DFT results

Compound & System & Method & Remark & ⁶⁷Zn isotropic hyperfine parameter A_iso [MHz] & Smallest-magnitude ⁶⁷Zn A-tensor principal component [MHz] & ⁶⁷Zn hyperfine coupling Ayy (intermediate-magnitude principal value) [MHz] & Principal ⁶⁷Zn HFCC (largest in magnitude) [MHz] \\
\hline
Ga-Zn-O in the amorphous phase (Ga:Zn at. ratio 1:5) & Zn atom (neighbours O at 1.93, 1.96 and 2.06 Å; nearest metal Ga at 2.71 Å; 1.96 Å from the defect) at an O vacancy holding one H (charge 0; as H on metal; the missing O was bonded to 1 Ga and 3 Zn; nearest metals Ga at 1.6 Å, Zn at 2.0 Å, Zn at 2.1 Å, Zn at 2.8 Å and Ga at 3.2 Å) & HSE06 on r²SCAN geometries & not checked against measurements; a learned potential made the glass; the isotropic part lacks core polarization; this form is never the stable one in HSE06 & 295 & 284 & 286 & 315 \\
Ga-Zn-O in the amorphous phase (Ga:Zn at. ratio 1:1) & Zn atom (neighbours O at 1.94, 1.95 and 1.96 Å; nearest metal Ga at 2.71 Å; 2.39 Å from the defect) at an O vacancy holding two H (charge +1; as H2; the missing O was bonded to 2 Ga and 2 Zn; nearest metals Ga at 1.9 Å, Zn at 2.4 Å, Zn at 3.0 Å, Zn at 3.0 Å and Ga at 3.1 Å) & HSE06 on r²SCAN geometries & not checked against measurements; a learned potential made the glass; the isotropic part lacks core polarization; this form is never the stable one in HSE06 & 131 & 123 & 125 & 144 \\
amorphous mixed oxide of indium, gallium and zinc in the atomic proportions 1:1:4 & Zn atom (neighbours O at 1.93, 1.95, 2.01 and 2.19 Å; nearest metal Zn at 2.70 Å; 2.62 Å from the defect) at interstitial H (charge 0; as H on metal; nearest metals Zn at 1.8 Å, Zn at 2.0 Å, In at 2.4 Å, Zn at 2.6 Å and In at 3.0 Å) & r2SCAN & a learned potential made the glass; the structure isn't a minimum in HSE06; the isotropic part lacks core polarization; this form is never the stable one in HSE06 & -11.0 & -10.6 & -11.0 & -11.5 \\
In-Zn-O in the amorphous phase (In:Zn at. ratio 1:3) & Zn atom (neighbours O at 2.00, 2.04, 2.09, 2.11 and 2.37 Å; H at 1.74 Å; nearest metal Zn at 2.78 Å; 1.74 Å from the defect) at interstitial H (charge 0; as H on metal; nearest metals Zn at 1.7 Å, Zn at 1.8 Å, Zn at 2.8 Å, Zn at 2.9 Å and In at 2.9 Å) & HSE06 on r²SCAN geometries & a learned potential made the glass; the structure isn't a minimum in HSE06; the isotropic part lacks core polarization; this form is never the stable one in HSE06 & -46.2 & -30.1 & -47.7 & -60.8 \\